Calculated properties

With DFT (r2SCAN), we obtain for PtLa2Sr (R3m, no. 160) a density of 5.73 g/cm³.

Calculations on cotunnite-type CaH2 (Pnma) with DFT (r2SCAN) yield an electrons per atom (filled shells, H 1s) of 1.6 and a band centre from the valence band top (filled shells, H 1s) of -1.62 eV.

With r2SCAN+rVV10, we obtain for C12H16Cd5Cl2N28O2 (P-1) an energy above hull of 289 meV/atom, a cohesive energy of 4.32 eV/atom and a density of 2.61 g/cm³.

With DFT (r2SCAN), we obtain for Ru15Sr16O48 (P-1, no. 2) an elastic constant (C44) of 72.4 GPa, an elastic constant (C55) of 72.5 GPa, an elastic constant (C66) of 68.8 GPa, an elastic constant (C14) of 1.1 GPa, an elastic constant (C15) of -1.3 GPa and an elastic constant (C16) of -1.1 GPa.